Ag$_{9}$Ge$_{2}$O$_{8}$I in C2/m, monoclinic; r²SCAN; compression modulus: 74 GPa
C$_{22}$H$_{26}$CuF$_{6}$N$_{6}$O$_{2}$Si in P-1, triclinic; HSE06; magnitude of the largest Cu magnetic moment within atomic spheres: 0.72 μ_B
Y$_{2}$CuGe$_{4}$ in Amm2, orthorhombic; r²SCAN; absorption cross section per unit volume of a small sphere in water from 400 to 700 nm: 14 μm²/μm³; absorption cross section per unit volume of a small sphere in water from 700 to 1350 nm: 4.6 μm²/μm³
C$_{9}$H$_{9}$NO$_{2}$S in P-1, triclinic; r²SCAN+rVV10; C44: 7.2 GPa; C55: 8.1 GPa; C66: 6.6 GPa; C14: 2.6 GPa; C15: -2.0 GPa; C16: 0.0 GPa
Ca$_{3}$MgN$_{2}$ in C2/m, monoclinic; r²SCAN+rVV10; intensity reflection coefficient at 450 nm: 26 %; intensity reflection coefficient at 550 nm: 22 %; intensity reflection coefficient at 633 nm: 17 %; intensity reflection coefficient at 650 nm: 17 %
CaZn$_{2}$F$_{6}$ in C2/m, monoclinic; r²SCAN; G-modulus: 25.0 GPa; Young modulus: 66.8 GPa; Poisson ratio: 0.34; ρ: 3.88 g cm⁻³; bulk modulus B: 67.4 GPa; A^U: 1.8
Hf$_{4}$CuSi$_{3}$ in Pmm2, orthorhombic; r²SCAN; calculated energy band gap: 0.00 eV
TlReBr$_{6}$ in C2/c, monoclinic; r²SCAN+rVV10; on-site magnetic moment m_Re: 1.43 μ_B
C$_{7}$H$_{16}$N$_{2}$O$_{9}$ in P2$_{1}$2$_{1}$2, orthorhombic; r²SCAN+rVV10 shifted to the HSE06 gap; refractive index along the a axis at 589 nm: 1.46; n$_{b}$(589 nm): 1.66; refractive index for 589 nm light polarised parallel to the c-axis: 1.57
ScTiP in Pnma, orthorhombic; r²SCAN; E$_{f}$: -1.22 eV/atom
Co2 Ge2 Ho1 in I4/mmm, #139; r²SCAN; per-atom electron population of the occupied Ho(5d) states: 2.2; Ho 5d-band center vs. E$_{F}$ (occupied states): -2.92 eV; per-atom electron population of the occupied Co(3d) states: 8.0; Co 3d-band center vs. E$_{F}$ (occupied states): -1.92 eV; per-atom electron population of the occupied Ge(4s) states: 1.3; Ge 4s-band center vs. E$_{F}$ (occupied states): -9.48 eV
KLaPo$_{2}$ in R-3m, rhombohedral; r²SCAN+rVV10 shifted to the HSE06 gap; n(0): 2.59; electronic contribution to the dielectric constant: 6.71; real part of the complex refractive index at 589 nm: 2.99; long-wavelength Δn: 0.185; optical anisotropy Δn (589 nm): 0.357; threshold energy for direct absorption of 1 per micrometer: 2.58 eV
GdCrPoO$_{6}$ in P-31c, trigonal; r²SCAN; absolute value of the spin moment μ$_{S}$ at the Gd site (SOC included): 6.84 μ_B; absolute value of the spin moment μ$_{S}$ at the Cr site (SOC included): 2.12 μ_B
Ba9La3Mg5Nb7O36 in Pmm2; r²SCAN; ΔE(VB1–VB2): 0.00 eV
Mn$_{2}$ZnGa$_{2}$ in C2/m, monoclinic; r²SCAN; C11: 138 GPa; C12: 47.7 GPa; C13: 44.8 GPa; C22: 126 GPa; C23: 40.3 GPa; C33: 144 GPa
Sr2MnSnO6 in P4/mmm; r²SCAN+U shifted to the HSE06 gap; index of refraction at 589 nm for light polarized perpendicular to the c-axis: 2.74; refractive index for 589 nm light polarised parallel to the c-axis: 2.30